Simulation summary

C [Fd-3m], H on C's site, charge -1, 2 unpaired electrons, H relaxed off the site, no free-carrier scattering, 1e20 defects/cm³ / HSE06 (partly with r2SCAN force constants) + T-matrix and Boltzmann transport (remark: the same calculation in r2SCAN missed its lab check on dopants that give free carriers; leaves out scattering by the defect's spin or reorientation; from a small supercell, whose images affect the defect strongly) / lattice thermal conductivity at 300 K (free paths limited by boundaries to 20 nm) 64.5 W/(m K) / lattice thermal conductivity at 300 K (free paths limited by boundaries to 100 nm) 179 W/(m K) / lattice thermal conductivity at 300 K (free paths limited by boundaries to 1000 nm) 408 W/(m K)
wurtzite GaN [P6_3mc], Fe substituting for Ga, isotropic average, defect density 1e20 cm-3, +1 charge state, 4 unpaired spins, electron-phonon scattering not included / HSE06 (partly with r2SCAN force constants) + T-matrix and Boltzmann transport (remark: the same calculation in r2SCAN missed its lab check on dopants that give free carriers; the defect's scattering is probably a little low; leaves out scattering by the defect's spin or reorientation; from a small supercell, whose images affect the defect strongly) / lattice thermal conductivity at 300 K (free paths limited by boundaries to 20 nm) 18.2 W/(m K) / lattice thermal conductivity at 300 K (free paths limited by boundaries to 100 nm) 43.3 W/(m K) / lattice thermal conductivity at 300 K (free paths limited by boundaries to 1000 nm) 87.4 W/(m K)